Calculated properties

## gaseous Fe(cod), name: (1,5-cyclooctadiene)iron
G0W0@ωB97X-D3(BJ)//ωB97X-D3(BJ) results
remark: not checked against measurements; spin-contaminated
binding energy of the occupied level numbered 7 from the HOMO, degenerate sets counted once: 8.9 eV
binding energy of the occupied level numbered 8 from the HOMO, degenerate sets counted once: 9.1 eV
binding energy of the occupied level numbered 9 from the HOMO, degenerate sets counted once: 9.2 eV
binding energy of the occupied level numbered 10 from the HOMO, degenerate sets counted once: 9.3 eV
binding energy of the occupied level numbered 11 from the HOMO, degenerate sets counted once: 9.9 eV
binding energy of the occupied level numbered 12 from the HOMO, degenerate sets counted once: 11.2 eV

## the reaction SiH3CH3* → CH3* + SiH3* on Si-terminated TaSi2(10-12) precovered with 7.9 Br per nm², 1.53 nm² cell
r2SCAN+rVV10//rev-vdW-DF2 results
remark: not checked against measurements; the surface itself rearranges; an adsorbed state may be short-lived; the layer has a lower arrangement that the search missed; may include a further rebuilding of the surface
reaction energy for separately adsorbed reactants and products: 1.78 eV

## Pca2_1 HfO$_2$ with 12.5 cat.% La filling consecutive cation layers one by one along the a axis and compensating V_O on 3.12% of O sites, stress-free, Hf28La4O62 cell
r2SCAN+rVV10 results
density: 9.842 g cm⁻³
effective polar phonon frequency ω$_{eff}$: 280 cm-1

## V_Ge near the SiO$_2$/Si$_{0.75}$Ge$_{0.25}$(110) interface with Si$_{0.75}$Ge$_{0.25}$ coherently strained to Si, 6.5 Å into the Si0.75Ge0.25 from interface 2, at a site bonded to 1 Ge + 3 Si
TASK results
remark: one site in one model; shallow levels aren't counted; includes a wider rearrangement of the stack
stable defect charge at E$_F$ − E$_V$ = 0, with E$_V$ that of Si$_{0.75}$Ge$_{0.25}$: 0.00 e
most stable defect charge when the Fermi energy is at the bottom of the Si$_{0.75}$Ge$_{0.25}$ conduction band: -2 e

## C1 Mo2 (space group #60), vacancy-mediated migration of Zr, on Mo's site, paired with a vacancy of Mo, axes a < c < b
RPBE on r2SCAN geometries results
remark: not checked against measurements
binding energy of the solute–vacancy pair (positive values mean binding): 0.05 eV

## a free-standing (01-11) film of 6 cation layers cut from hexagonal (P-3m1) La2O3, indexed on a 3.9 × 3.9 × 6.1 Å cell, 2×1 cell, with 1 × (O replaced by 2 Cl) on each face per 55 Å² cell
one-shot HSE06 on r2SCAN+rVV10 orbitals and geometries results
remark: not checked against measurements
surface formation energy (mean of both faces, relative to the crystal and free HCl and H2O at 0 K): -0.26 J/m²
energy relative to the bulk hexagonal (P-3m1) phase and free HCl and H2O at 0 K: -73.9 meV per cation
energy of the exchange reaction between the bare film and HCl, evolving H$_2$O, per O replaced by 2 Cl (negative if exothermic): -3.188 eV
change in ionization potential relative to the bare film (from the bulk VBM, averaged over both surfaces): 2.15 eV

## monoclinic HfO$_2$ (space group #14), Fe interstitial, net spin 4 μB at charge +2 and 3 μB at charge +1
HSE results
(2+/+) CTL above the VBM: 3.46 eV
(2+/+) CTL below the CBM: 2.26 eV

## intermediate in the gas-phase ligand metathesis NiCl$_2$ + Ga(CH$_3$)$_3$ → Ni(CH$_3$)Cl + Ga(CH$_3$)$_2$Cl, triplet, with both the old and the new bonds
PW6B95-D3(BJ)//ωB97X-D3(BJ) results
remark: not checked against measurements
298 K enthalpy referenced to the isolated reactants: -91.3 kJ mol⁻¹

## ZnF$_2$(110), ligand transfer F* + SiHCl(CH3)2 → H* + SiFCl(CH3)2, which hands H to a top Zn atom (originally bonded to 5 F), 1.65 nm² cell
r2SCAN+rVV10 results
remark: this method missed its lab check on barriers; a lower path may exist; the barrier may be largely the molecule's release from another site
activation barrier relative to the adsorbed state: 1.29 eV
saddle-point energy relative to the separated reactants: 0.13 eV
energy barrier of the back reaction from the adsorbed products: 1.33 eV

## SiHCl$_3$ adsorbed on the mixed nickel/silicon-terminated (111) face of NiSi already carrying 7.8 nickel adatoms per square nanometer, 1.16 nm² cell
rev-vdW-DF2 results
remark: this method missed its lab check on clean surfaces; an adsorbed state may be short-lived; it may split as it lands; it binds differently on the clean surface
ΔE$_{ads}$ relative to the clean surface (positive = weaker adsorption): -1.19 eV

## elementary step Ni(CH$_2$CHCH$_2$)$_2$(ads) → Ni(CH$_2$CHCH$_2$)(CH$_2$CCH$_2$)(ads) + H(ads) on SiCl-precovered (8.6 nm⁻²) δ-Ni$_2$Si(100) with Ni termination, indexed in the b < a < c setting, 1.05 nm² cell
harmonic transition-state theory on RPBE//rev-vdW-DF2 results
remark: the layer has a lower arrangement that the search missed; the surface itself rearranges; the layer rearranges into a higher form than its reference, and a lower one may exist; the barrier may be too low, as DFT didn't follow the whole path; the reactant is unbound in this method, so this means little
log10 of the rate constant of the forward reaction in s⁻¹ at 200 °C: -54.3
log10 of the rate constant of the forward reaction in s⁻¹ at 300 °C: -43.0
log10 of the rate constant of the forward reaction in s⁻¹ at 400 °C: -35.0

## In-Ga-Zn oxide (amorphous, 1:3:6 metal atomic ratio), Zn atom (bonded to 4 O at 1.93 to 2.07 Å), defect-free, quenched sample 6
LAK on r2SCAN geometries results
remark: such values missed their lab check; a learned potential made the glass; the sign means little, as η is near 1
⁶⁷Zn quadrupole coupling C_Q (eQV_zz/h): 18.2 MHz

## Al3 Hf1 (space group #139), substrate-free layer, 1.99 nm thick, parallel to the (001) plane, D022 structure, 9 atomic layers, both faces Al-terminated
r²SCAN results
relaxed interlayer spacing d_1,2 (layers numbered from the top): 2.130 Å
relaxed interlayer spacing d_2,3 (layers numbered from the top): 2.163 Å
relaxed interlayer spacing d_3,4 (layers numbered from the top): 2.227 Å

## In-Ga-Zn oxide (amorphous, 5:1:6 metal atomic ratio), Ga atom (bonded to 4 O; 3.39 Å from the defect) at interstitial H (charge +1; as a hydroxyl; nearest metals In at 2.6 Å, In at 2.7 Å, In at 2.7 Å, Zn at 2.9 Å and Ga at 2.9 Å)
r²SCAN results
remark: not checked against measurements; a learned potential made the glass; includes a lasting rearrangement of the glass; without the cell's charged background, about 0.2 eV higher per unit of positive charge; with the core hole its sign may differ
initial-state Ga 1s core-level shift (CLS) from the mean Ga binding energy in the defect-free film: -0.20 eV
initial-state Ga 1s core-level binding energy shift relative to the same atom in the defect-free structure: -0.24 eV

## MgZnO2 (Pmc21) with Al on 3.12% of the Zn sites (6.6×10²⁰ cm⁻³), ordered alloy, periodic array of neutral dopants, at the undoped r2SCAN lattice, no spin-orbit coupling
LAK on r2SCAN geometries results
remark: not checked against measurements
valence-band shift ΔE$_v$ relative to the undoped crystal, aligned at the host cores: -0.004 eV
Bloch character retained by the valence band edge: 92 %
Al character of the VBM: 0.0 %
CBM energy of the doped crystal relative to the pristine CBM, after alignment at the host cores: -0.026 eV
spectral weight retained by the conduction band edge: 100 %
atom-projected weight of Al at the conduction band edge E$_C$: 0.7 %

## bare monoclinic ZrO2(001), reacted MoO2Cl2 (split into ClMoO2 (on O and Zr) and Cl (on Zr)), coverage 0.93 per nm²
r2SCAN on r2SCAN+rVV10 geometries results
remark: the surface is metastable, as it has a lower form; other products may be lower
vacuum-level shift upon adsorption (vs. the adsorbate-free surface): 0.45 eV

## wurtzite GaN, substitutional Pt on the Ga site, charge -1, 2 unpaired electrons
HSE06 (partly with r2SCAN force constants) + T-matrix results
remark: not checked against measurements; the defect's scattering is probably a little low; a charged defect's resonance can depend on the cell's size; leaves out scattering by the defect's spin or reorientation
ν$_{res}$, lowest resonant scattering frequency of phonons, sharp or broad, from phase shifts: 1.4 THz

## indium gallium oxide (amorphous, 1 In per 1 Ga), O atom (neighbours In at 2.15 Å (which has 5 O), In at 2.15 Å (6 O), In at 2.15 Å (5 O)), defect-free, quenched sample 6
r²SCAN results
remark: not checked against measurements; a learned potential made the glass
initial-state O 1s core-level shift (CLS) from the mean O binding energy in the defect-free film: -0.03 eV

## otherwise clean Si(001)-2×1, with its top layer of Ge, reaction CH2* → CH* + H* (decomposition of an adsorbed fragment; the group's H moves to a surface Ge atom that is two bonds from its site) bridging the two atoms of one dimer (Ge and Ge), 2.36 nm² cell
r2SCAN+rVV10 results
zero-point vibrational energy correction to the activation barrier: -0.19 eV
zero-point correction to the reaction energy: -0.10 eV

## single oxygen vacancy near the interface between (100)-oriented orthorhombic HfO$_2$ and the amorphous SiO$_2$ beneath it, 5.0 Å into the amorphous SiO2 from interface 1, total charge 0, reaction: Si-Si + a free H atom → Si• + H-Si, or a bridge of H
r2SCAN+rVV10 results
remark: one path at one site in one model; an end point may not be fully relaxed; may include a change elsewhere in the stack; the start is hardly a minimum; not checked against measurements
initial-state energy relative to the neutral site and a free H atom: -0.14 eV

## α-cristobalite SiO2(101) with 4.9 single silanols per nm², reaction O-SiHCl(OH)* + H2O → O-SiH(OH)2* + HCl (co-reactant's ligand exchange; following O-H* + SiHCl3 → O-SiHCl2* + HCl and then O-SiHCl2* + H2O → O-SiHCl(OH)* + HCl; the grafted Si is bonded to one O of the surface), 1.63 nm² cell
rev-vdW-DF2//r2SCAN+rVV10 results
remark: not checked against measurements
initial-state adsorption energy ΔE$_{ads}$ (negative if energetically favourable): -0.72 eV
reaction energy from separated reactants to separated products: 0.06 eV
overall reaction energy at the most favourable site found (isolated reactants → isolated products): -0.18 eV
ΔE$_{rxn}$ from separated reactants to products still adsorbed on the surface: -0.37 eV
desorption energy of the gas-phase product: 0.43 eV

## In-Ga-Zn oxide (amorphous, 3:2:1 metal atomic ratio), In atom (neighbours O at 2.08, 2.10, 2.12 and 2.15 Å; H at 1.98 Å; nearest metal Zn at 2.82 Å; 1.98 Å from the defect) at an O vacancy holding one H (charge +1; as H on metal; the missing O was bonded to 2 In, 1 Ga and 1 Zn; nearest metals In at 2.0 Å, In at 2.1 Å, Ga at 2.7 Å, Zn at 2.9 Å and Zn at 3.0 Å)
r²SCAN results
remark: such values missed their lab check, which had only other elements; a learned potential made the glass
¹¹⁵In NQCC (C_Q): -152 MHz
electric field gradient asymmetry parameter: 0.60

## the gas-phase protolysis SiH2ClCH3 + H2 → SiH3Cl + CH4
ωB97M-V//ωB97X-D3(BJ) results
reaction enthalpy ΔH$_r$ (298 K): -4.9 kJ mol⁻¹
reaction free energy ΔG at 100 °C and 1 bar: -8.2 kJ mol⁻¹
reaction free energy ΔG at 200 °C and 1 bar: -8.5 kJ mol⁻¹
reaction free energy ΔG at 300 °C and 1 bar: -8.4 kJ mol⁻¹
reaction free energy ΔG at 400 °C and 1 bar: -7.9 kJ mol⁻¹

## La/V-codoped HfO$_2$ in the antipolar Pbca phase, 6.25 cation% La and 6.25 cation% V, stress-free, one quasi-random Hf28La2V2O64 cell
r2SCAN+rVV10 results
remark: not checked against measurements
energy relative to the polar orthorhombic Pca2_1 phase: 0.7 meV per formula unit

## In-Ga-Zn oxide (amorphous, 3:1:1 metal atomic ratio), In atom (bonded to 4 O at 2.05 to 2.10 Å), defect-free, quenched sample 5
LAK on r2SCAN geometries results
remark: such values missed their lab check, which had only other elements; a learned potential made the glass
¹¹⁵In NQCC (C_Q): 222 MHz

## Ti2N (space group P42/mnm), interstitial B, another low site, B takes a site of N and pushes that atom out, B next to 6 Ti and 1 N, host N displaced off the lattice sites, 0.18 Å from the nearest ideal N site
r2SCAN+rVV10 on rescaled r2SCAN geometries results
remark: not checked against measurements
E − E$_{ref}$ (no ZPE, ref. = most stable site in r2SCAN, with B adjacent to 6 Ti + 2 N): 0.09 eV

## near-interfacial O_i defect in an a-Hf$_{0.5}$Zr$_{0.5}$O$_2$/a-SiO$_2$ stack, 4.0 Å into the amorphous Hf0.5Zr0.5O2 from interface 1, bonded to 3 Hf + 1 O at charge +2, bonded to 1 Hf + 1 Si at charge -2
r²SCAN results
remark: one site in one model; shallow levels aren't counted; includes a wider rearrangement of the stack; a charge that is stable in HSE06 wasn't tried in r2SCAN; the defect moves or rebonds away from this site; its depth differs with its charge
thermodynamically stable charge state with E$_F$ at the valence band maximum of amorphous Hf$_{0.5}$Zr$_{0.5}$O$_2$: 0.00 e
stable charge state at the CBM of amorphous Hf$_{0.5}$Zr$_{0.5}$O$_2$: -2 e

## reaction Ir(MeCp)(chd)* + O* → Ir(cyclo[C(CH2)CHCHCHCH])(chd)* + OH* on Ir(100), chd: 1,3-cyclohexadiene
rev-vdW-DF2 results
remark: this method missed its lab check; an adsorbate's ring lies on the surface, and has nearly left its metal
ΔE‡ from the separately adsorbed reactants: 0.93 eV

## aqueous conversion of [Zn(C4H13N3)(H2O)3]²⁺ (octahedral, singlet, ligand bound by 3 amine N) to [Zn(C4H13N3)(H2O)]²⁺ (tetrahedral, singlet, ligand bound by 3 amine N), balanced by liquid water; ligand, in any protonation state: diethylenetriamine
LC-ωPBE-D3(BJ)/SMD//B3LYP-D4 with no outer waters results
remark: not checked against measurements
ΔG°(25 °C): -7.4 kJ mol⁻¹

## diffusion of the interstitial F along the Σ5 (310)[001] symmetric tilt grain boundary in L12 Al3Sc
GGA-PBEsol results
remark: not checked against measurements
energy barrier to migration along [1-30]: 1.23 eV

## splitting of chemisorbed CH$_3$CH(CH$_3$)NH$_2$ into adsorbed CH$_3$CH(CH$_3$)NH and a hydrogen adatom on Al-terminated Ni$_2$Al$_3$(10-11)
harmonic transition-state theory on r2SCAN+rVV10//rev-vdW-DF2 results
remark: the same calculation in rev-vdW-DF2 missed its lab check on barriers
log10 of the rate constant of the forward reaction in s⁻¹ at 200 °C: 5.4
log10 of the rate constant of the forward reaction in s⁻¹ at 300 °C: 6.8
log10 of the rate constant of the forward reaction in s⁻¹ at 400 °C: 7.7
base-10 logarithm of the per-site reverse rate constant in s⁻¹ at 300 °C and unit coverages: -2.9
log₁₀ of the surface reaction probability per collision from the gas phase at 300 °C: 0.0

## wurtzite AlN (space group #186), complex of substitutional Ge on the Al site and substitutional Be on the Al site, charge +1, spin 1/2, about C1 symmetry, nucleus: N with 4 Al at 1.89 to 1.90 Å, 2.88 Å from the atom with the most spin
HSE results
smallest-magnitude principal value of the ¹⁴N hyperfine tensor: 1.09 MHz
nitrogen-14 hyperfine interaction tensor eigenvalue with the middle absolute value: 1.13 MHz
¹⁴N HFC tensor principal value of greatest magnitude: 8.64 MHz
core-polarization contribution to the ¹⁴N isotropic hyperfine coupling constant: -2.34 MHz